First-principles data

[rev-vdW-DF2] interstitial N in the Ru(0001) subsurface, least strongly bound atom of the N adlayer (10.5 nm⁻², 6 per cell), lowest-energy site at a depth of 2.15 to 4.3 Å, other adatoms remaining on the surface: largest atomic displacement in the host lattice caused by all the cell's nitrogen atoms together = 0.24 Å, host deformation energy E_def (per cell, all N atoms combined) = 1.69 eV
[rev-vdW-DF2] the transition state for diffusion of B into the Ni/Si-terminated NiSi(111) surface, axes b < a < c, 1.3 B atoms/nm², between its most stable site up to 2.15 Å deep and that 2.15 to 4.3 Å deep (remark: the saddle leads to a state with a displaced host atom): maximum displacement of the host atoms = 1.21 Å, host-lattice strain energy = 1.89 eV
[rev-vdW-DF2] subsurface interstitial P under the Al/Sc-terminated Al3Sc(111) surface, 1.1 P atoms/nm², most stable site up to 2.15 Å deep (remark: a host atom moved far off its site; metastable, as a structure with a displaced host atom lies over 1 eV lower): maximum displacement of the host atoms = 1.40 Å, host-lattice strain energy = 2.13 eV
[rev-vdW-DF2] interstitial N in the Rh(111) subsurface, least strongly bound atom of the N adlayer (10.6 nm⁻², 6 per cell), lowest-energy site at a depth of 2.15 to 4.3 Å, other adatoms remaining on the surface: largest atomic displacement in the host lattice caused by all the cell's nitrogen atoms together = 0.46 Å, host deformation energy E_def (per cell, all N atoms combined) = 1.88 eV
[rev-vdW-DF2] atomic O adsorbate on the Al-terminated RuAl (100) facet, most favorable site, 1.4 O atoms nm⁻²: maximum displacement of the host atoms = 0.23 Å, host-lattice strain energy = 0.45 eV
[rev-vdW-DF2] the transition state for diffusion of C into the Al-terminated θ-CuAl2(001) surface, 1.4 C atoms/nm², between its most stable site on the surface and that up to 2.15 Å deep: maximum displacement of the host atoms = 0.53 Å, host-lattice strain energy = 0.36 eV
[rev-vdW-DF2] interstitial B in the Ir(111) subsurface, 1.7 B/nm², most stable site at depth ≤ 2.15 Å: maximum displacement of the host atoms = 0.28 Å
[rev-vdW-DF2] interstitial N in the Mo(111) subsurface, 1.9 N/nm², most stable site at depth ≤ 2.15 Å: maximum displacement of the host atoms = 0.82 Å, host-lattice strain energy = 1.63 eV